With PBEsol, we obtain for orthorhombic cobalt nickel silicide (CoNi3Si8) in #65 (-0.8% uniaxial strain along [010]) an a-axis length of 7.594 Å, a length of lattice vector b of 10.61 Å, a cell parameter along the c axis of 3.800 Å, a crystallographic density Dx of 4.985 g cm⁻³, a ⟨dNN⟩ of 2.300 Å and a d_min(Ni–first shell) of 2.310 Å. Calculations on a sheet of GaS (on the lattice of GaSe) with PBEsol yield a ⟨dNN⟩ of 2.381 Å, a z_max − z_min of the atomic positions of 4.452 Å and a ⟨dNN⟩ (S site, 3-fold coordination) of 2.381 Å.